## monoclinic BiScO3(010) on a cubic GaAs(110) substrate
r2SCAN+rVV10 results
work of separation: 0.82 J/m²
minimum interfacial distance: 1.81 Å
interface dipole potential step ΔV: -0.60 eV

## Pnnm In4Te3(010) on Fm-3m PbSe(100)
r2SCAN+rVV10 results
work of separation: 0.28 J/m²
minimum interfacial distance: 3.22 Å
interface dipole potential step ΔV: 0.33 eV

## rhombohedral TlBiS2(0001) on a cubic Rb2PtCl6(111) substrate
r2SCAN+rVV10 results
work of separation: 0.18 J/m²
minimum interfacial distance: 3.48 Å
interface dipole potential step ΔV: -0.46 eV

## Pnma MoO3(100) on P4/nmm LaCuOS(102)
r2SCAN+rVV10 results
work of separation: 0.87 J/m²
minimum interfacial distance: 2.47 Å
interface dipole potential step ΔV: 2.39 eV

## hexagonal ZnO(10-10) on an orthorhombic Zn2SnO4(101) [spinel (111)] substrate
r2SCAN+rVV10 results
work of separation: 1.86 J/m²
minimum interfacial distance: 1.86 Å
interface dipole potential step ΔV: 0.60 eV

## bixbyite Gd2O3(110) on a trigonal Si3N4(10-10) substrate
r2SCAN+rVV10 results
work of separation: 2.61 J/m²
minimum interfacial distance: 1.61 Å
interface dipole potential step ΔV: -2.59 eV

## interface between Os(0001) and NiSi(210)
r2SCAN+rVV10 results
remark: this method failed its lab check
work of separation: 4.18 J/m²
interfacial work of adhesion (bounded above by 2γ of the metal): 4.18 J/m²
wetting angle θ: 81 degrees

## scheelite HfGeO4(001) on a cubic RuSi(100) substrate
r2SCAN+rVV10 results
work of separation: 1.23 J/m²
minimum interfacial distance: 1.89 Å
interface dipole potential step ΔV: -0.31 eV

## orthorhombic InGaN2(100) [wurtzite (11-20)] on an orthorhombic CaSnO3(010) substrate
r2SCAN+rVV10 results
work of separation: 3.10 J/m²
minimum interfacial distance: 2.10 Å
interface dipole potential step ΔV: -0.33 eV

## NaCl-type TbN(100) on a tetragonal Ba2ZrO4(001) substrate
r2SCAN+rVV10 results
work of separation: 0.71 J/m²
minimum interfacial distance: 2.41 Å
interface dipole potential step ΔV: 1.54 eV

## Cmc21 Gd3GaO6(110) on R-3m NaHoS2(0001)
r2SCAN+rVV10 results
work of separation: 1.08 J/m²
minimum interfacial distance: 2.18 Å
interface dipole potential step ΔV: 0.91 eV

## hexagonal Zr5Al3C(10-10) on a TiO2(100) (P4_2/mnm) substrate
r2SCAN+rVV10 results
remark: this method failed a lab check: work of separation
work of separation: 2.12 J/m²